Simulation summary

Task: estimate the r²SCAN result for an added carbon atom in amorphous Ta50Si20N30 (in one cell, at the most stable site, with nearby atoms Ta 2.06, Ta 2.09, Ta 2.23, Ta 2.31, Ta 2.36, Ta 2.44 Å away, without zero-point energy) (remark: not checked against measurements; a most stable site has a host atom moved to another place, and a lower one may have been missed; a learned potential made the glass).
Answer: lowest-energy-site solution energy per atom vs. diamond -0.38 eV

Q: What does PBEsol on rescaled r2SCAN geometries give for an added hydrogen atom in amorphous Ta4N (in one cell, at the most stable site, with nearby atoms Ta 1.96, Ta 2.00, Ta 2.05, Ta 2.06 Å away, without zero-point energy) (remark: not checked against measurements; a learned potential made the glass)?
A: The solution energy E_sol at the lowest-energy site (per atom, referenced to H2 gas) is -0.71 eV.

Task: estimate the RPBE on rescaled r2SCAN geometries result for an added bromine atom in amorphous TaN (in one cell, at the most stable site, with nearby atoms Ta 2.67, Ta 2.70, N 2.74, Ta 2.88, Ta 2.88, N 2.94, Ta 3.02 Å away, without zero-point energy) (remark: not checked against measurements; a cell of the glass isn't fully settled; a most stable site has a host atom moved to another place, and a lower one may have been missed; a learned potential made the glass).
Answer: solution energy E_sol at the lowest-energy site (per atom, referenced to Br2 gas) 1.22 eV